DFT results

| crystal | symmetry | system | method | result |
|---|---|---|---|---|
| Cs2PdCl5 | P4/mmm | - | DFT-r2SCAN | ρ 3.41 g/cm³; energy above the convex hull of competing phases -11 meV per atom; atomization energy per atom 3.05 eV per atom; total DOS at the Fermi energy 0.07 per eV per atom |
| rhombohedral Gd₂LuPd₂ | R3̄ | - | DFT-r2SCAN | ρ 9.61 g/cm³; energy above the convex hull of competing phases 16 meV per atom; atomization energy per atom 4.83 eV per atom; total DOS at the Fermi energy 0.71 per eV per atom |
| LaFeTeO6 | P-31c | - | r²SCAN+U | ρ 5.67 g/cm³; energy above the convex hull of competing phases -24 meV per atom |
| tetragonal MoNi₄Rh₄ | I4/mmm | - | DFT-PBE | ρ 10.68 g/cm³; energy above the convex hull of competing phases 24 meV per atom; atomization energy per atom 5.45 eV per atom; total DOS at the Fermi energy 1.23 per eV per atom |
| monoclinic Zr₂I₃Br | Cm | - | r²SCAN+rVV10 | ρ 5.80 g/cm³; energy above the convex hull of competing phases 21 meV per atom; atomization energy per atom 4.11 eV per atom |
| monoclinic Ba₂CuO₂(OH)₂ | P2₁/m | - | DFT-r2SCAN | ρ 4.97 g/cm³; energy above the convex hull of competing phases 32 meV per atom; atomization energy per atom 4.54 eV per atom |
| orthorhombic LiMgVF₇ | C222₁ | - | r²SCAN+U | ρ 3.24 g/cm³; energy above the convex hull of competing phases 38 meV per atom |
| orthorhombic CsNpO₄ | Pbam | nonmagnetic calculation | DFT-r2SCAN | ρ 6.38 g/cm³; atomization energy per atom 5.36 eV per atom |